| compound | symmetry | system | theory | remark | result | experiment |
|---|---|---|---|---|---|---|
| TiHf₂C₂N | P3m1, no. 156 | - | DFT-PBEsol | - | mean atomic volume 11 Å3/atom | - |
| AlInN₂ | P3m1, no. 156 | - | PBEsol on HSE06 bands with spin–orbit coupling | - | 300 K electron mobility averaged over x, y and z 902.9 cm²/(V s); μe in the basal plane at 300 K 864.4 cm²/(V s); c-axis component of the electron mobility tensor at 300 K 980.1 cm²/(V s); mean electron mobility in the plane of strain at 300 K 864.4 cm²/(V s); mobility of electrons along the normal to the strained plane at T = 300 K 980.1 cm²/(V s); μp at 300 K (isotropic average) 34.85 cm²/(V s) | - |
| half-Heusler CoZrAs | - | - | DFT (LDA) | - | lowest zone-center optical phonon frequency (negative if imaginary) 228.9 cm⁻¹ | - |
| SrBaF₄ | P4/mmm, no. 123 | - | PET-OMAD-S (machine-learned potential) | - | GH 26.82 GPa; Young's modulus (Voigt–Reuss–Hill average) 70.62 GPa; maximum zone-centre vibrational frequency of the computational cell 333.2 cm⁻¹; mixing enthalpy with respect to Fm3̄m SrF₂ and Fm3̄m BaF₂ 15.19 meV per atom; ν (Hill average) 0.317; polycrystalline P-wave velocity 4.601 km s⁻¹ | - |
| D022 Al₃Nb | - | under 15 GPa | DFT-PBEsol | doubtful | mean density of states in a window of roughly ±0.2 eV centred on EF 0.114 states/eV per atom; c-axis resistivity scaling figure of merit (ρ0λ) 81.19 10⁻¹⁶ Ω m² | - |
| rhombohedral Al₄C₃ | - | uniaxial [0001] strain of +2.4% | DFT-PBEsol | - | bulk modulus K 154 GPa | unstrained Al4C3 (R-3m): bulk modulus = 233 GPa |
| Pd | - | biaxial ε∥ = -3%, (001) plane | PBE+SOC | - | ρ0λ within the basal plane 4.002 10⁻¹⁶ Ω m²; c-axis resistivity scaling figure of merit (ρ0λ) 4.292 10⁻¹⁶ Ω m² | - |
| Be2C | Fm-3m | +0.8% biaxial strain in the (001) plane | DFT-PBEsol | - | volumetric mass density 2.454 g/cm^3; mean nearest-neighbour (NN) spacing 1.876 Å; minimum first-shell distance around C 1.876 Å; largest C–ligand distance in the first coordination shell 1.876 Å; lattice strain Δd/d0 of the (001) planes -0.050 % | unstrained Be2C (antifluorite, Fm-3m): density = 2.43 g/cm³ |
| tetragonal PtS | - | - | DFT-PBEsol | - | E_form -0.4 eV/atom | formation enthalpy = -81.6 kJ/mol (cooperite) |
| L12 Rh₃Ta | - | - | PET-OMAD-S (machine-learned potential) | - | ν (Hill average) 0.262; polycrystalline P-wave velocity 5.728 km s⁻¹; transverse wave speed cT in a polycrystalline solid 3.251 km s⁻¹; Debye temperature derived from elastic moduli 444.5 K | - |
| B2 AlIr | Pm3̄m, no. 221 | under 4 GPa | DFT-PBEsol | doubtful | mean density of states in a window of roughly ±0.2 eV centred on EF 0.222 states/eV per atom; Fermi velocity averaged over the Fermi surface 4.039 10⁵ m/s | - |
| RhNaO₂ | R3̄m, no. 166 | - | DFT-PBE | - | mean atomic volume 14 Å3/atom | - |
| rock-salt AgCl | - | - | GFN1-xTB (tight binding) | - | effective mass of electrons 0.74 m0 | electron mass = 0.43 m_e |
| In₂CdS₄ | Fd3̄m, no. 227 | - | DFT-PBEsol | - | effective mass of electrons 0.11 m0 | electron mass = 0.3 m_e (density-of-states, Seebeck effect) |
| Ta3NbC2 | P3m1 | - | DFT-PBEsol | without LO-TO splitting | highest Γ-point phonon frequency 661 cm⁻¹ | - |
| Cd2TiSnO6 | R3 | - | DFT-PBE | - | GH 42.40 GPa; Young's modulus (Voigt–Reuss–Hill average) 115.3 GPa; maximum zone-centre vibrational frequency of the computational cell 621.4 cm⁻¹; mixing enthalpy with respect to R3̄ CdTiO₃ and R3̄ CdSnO₃ 25.79 meV per atom; ν (Hill average) 0.360; polycrystalline P-wave velocity 5.551 km s⁻¹ | - |